Calculations on Ni substituting for Ti at the coincidence interface of C54 TiSi2(001) with two sheets of graphene (one solute atom per 0.59 nm², matched at 1:4 surface cells, rotated by 0.1°, graphene strained by -2.8% and -3.4%, with a the shortest axis and c the longest) with RPBE+D4 (remark: not checked against measurements; an idealized interface, with no sites tried inside the graphene; its dispersion energy is unsure; its electronic state is unsure) yield an E_seg at the most stable segregation site, relative to a substitutional site in bulk TiSi2 (negative if bound) of -1.10 eV.
Calculations on Sn replacing Si at the (113) twin boundary in C54-phase TiSi2 (substituted atom: Si, distance to boundary plane: 3.5 Å, area per solute: 0.72 nm², axis convention: a < b < c) with r²SCAN (remark: not checked against measurements) yield an impurity segregation energy with respect to a substitutional lattice site in bulk TiSi2 (negative if bound) of -0.11 eV.